Calculated properties

compound, symmetry, system, theory, remark, result
ordered Zr0.5Ti0.5Si, "Pmmm, no. 47", -, PBEsol, -, electronic DOS in a window of about ±0.2 eV centered on the Fermi energy 0.525 states/eV per atom; average Fermi velocity 4.407 10⁵ m/s
ZrNiGe2, Pmn21, "+2% biaxial strain in the (010) plane, other dimensions held", PBEsol, -, electronic DOS in a window of about ±0.2 eV centered on the Fermi energy 0.425 states/eV per atom; total energy per atom referenced to zero strain 10.69 meV per atom; direction-averaged in-plane stress σip (positive for tension) 5.404 GPa
SrNbO3, I4/mcm, at 2.5 GPa, r²SCAN, -, electronic DOS in a window of about ±0.2 eV centered on the Fermi energy 0.248 states/eV per atom
TaNb2N3, "Immm, no. 71", -, r2SCAN+rVV10, -, electronic DOS in a window of about ±0.2 eV centered on the Fermi energy 0.449 states/eV per atom
AuCu3Sn4, C2/m, -2.25% biaxial strain in the (001) plane, r²SCAN, -, electronic DOS in a window of about ±0.2 eV centered on the Fermi energy 0.291 states/eV per atom
ZrMoN2, P-3m1, "+2% uniaxial strain along [1-100], other dimensions held", PBE+SOC, -, electronic DOS in a window of about ±0.2 eV centered on the Fermi energy 0.355 states/eV per atom; average Fermi velocity 3.234 10⁵ m/s
ordered TiSi0.5Ge0.5, "Pmmm, no. 47", +3% biaxial strain in the (001) plane, rSCAN, -, electronic DOS in a window of about ±0.2 eV centered on the Fermi energy 0.514 states/eV per atom; average Fermi velocity 4.706 10⁵ m/s
Mg2AgCd, "Fm-3m, no. 225", +2% uniaxial strain along [111], PBE+D4, -, electronic DOS in a window of about ±0.2 eV centered on the Fermi energy 0.277 states/eV per atom; average Fermi velocity 12.56 10⁵ m/s
CuHg3, "Pm-3m, no. 221", -, PBEsol, -, electronic DOS in a window of about ±0.2 eV centered on the Fermi energy 0.336 states/eV per atom; average Fermi velocity 10.98 10⁵ m/s
Pb2HfSnSe6, "P4/mmm, no. 123", at 2.5 GPa, PBEsol, -, electronic DOS in a window of about ±0.2 eV centered on the Fermi energy 0.357 states/eV per atom
ordered W0.6Mo0.4, "Fmmm, no. 69", -, TPSS, -, electronic DOS in a window of about ±0.2 eV centered on the Fermi energy 0.493 states/eV per atom
rutile vanadium dioxide, "P42/mnm, no. 136", -, LDA, -, electronic DOS in a window of about ±0.2 eV centered on the Fermi energy 0.621 states/eV per atom; spin polarization ratio near the Fermi energy 64.41 %; largest local spin magnetic moment μ_spin 0.758 μB
AlPN2, "P-6m2, no. 187", on the lattice of AlBN2, LDA, -, electronic DOS in a window of about ±0.2 eV centered on the Fermi energy 0.320 states/eV per atom; average Fermi velocity 6.975 10⁵ m/s
TiPd2Zn, "P4/mmm, no. 123", -, PBE, "doubtful: the k-mesh, or the interpolation on it, may be too coarse", electronic DOS in a window of about ±0.2 eV centered on the Fermi energy 0.948 states/eV per atom; average Fermi velocity 2.642 10⁵ m/s
HfVO4, Cmmm, at 2 GPa, PBEsol, -, electronic DOS in a window of about ±0.2 eV centered on the Fermi energy 0.576 states/eV per atom; spin polarization ratio near the Fermi energy 99.99 %; largest local spin magnetic moment μ_spin 1.013 μB
CsCl-type AgLi, Pm-3m, -, PBE, -, electronic DOS in a window of about ±0.2 eV centered on the Fermi energy 0.292 states/eV per atom; shear modulus (VRH average) 13.61 GPa; isotropic Young's modulus in the Voigt–Reuss–Hill (VRH) scheme 36.87 GPa; elastic constant C11 47.18 GPa; elastic constant C12 39.88 GPa; elastic constant C44 30.05 GPa
TaGe, "I-4m2, no. 119", -, PBE, -, electronic DOS in a window of about ±0.2 eV centered on the Fermi energy 0.575 states/eV per atom
MnFeCoNi, "Pmm2, no. 25", -, PBEsol, -, electronic DOS in a window of about ±0.2 eV centered on the Fermi energy 1.215 states/eV per atom; average Fermi velocity 2.255 10⁵ m/s; spin polarization ratio near the Fermi energy 30.99 %; largest local spin magnetic moment μ_spin 2.126 μB
TaSnSe4, "P-3m1, no. 164", -, r2SCAN+rVV10, -, electronic DOS in a window of about ±0.2 eV centered on the Fermi energy 0.350 states/eV per atom
Sr2SnRuO6, "I4/m, no. 87", -, WC, -, electronic DOS in a window of about ±0.2 eV centered on the Fermi energy 0.480 states/eV per atom; spin polarization ratio near the Fermi energy -99.58 %; largest local spin magnetic moment μ_spin 1.338 μB
GeY2O4, "I4/mmm, no. 139", -, LDA, -, electronic DOS in a window of about ±0.2 eV centered on the Fermi energy 0.271 states/eV per atom
Ni2AlSe2, I4/mmm, -, PBE, -, electronic DOS in a window of about ±0.2 eV centered on the Fermi energy 1.020 states/eV per atom; intraband plasma frequency ωp (isotropic average) 4.161 eV; ab-plane unscreened plasma frequency 4.276 eV; intraband plasma frequency ωp (E ∥ c) 3.921 eV; orientation-averaged ρλ product 10.73 10⁻¹⁶ Ω m²; ρλ perpendicular to the c-axis 10.51 10⁻¹⁶ Ω m²
MnFeNi6, "P4/mmm, no. 123", -0.75% biaxial strain in the (001) plane, PBE, -, electronic DOS in a window of about ±0.2 eV centered on the Fermi energy 0.724 states/eV per atom; spin polarization ratio near the Fermi energy -41.52 %; largest local spin magnetic moment μ_spin 3.337 μB; total energy per atom referenced to zero strain 1.065 meV per atom; direction-averaged in-plane stress σip (positive for tension) -1.888 GPa
TaWN2, "Imm2, no. 44", -, SCAN, -, electronic DOS in a window of about ±0.2 eV centered on the Fermi energy 0.334 states/eV per atom; average Fermi velocity 5.582 10⁵ m/s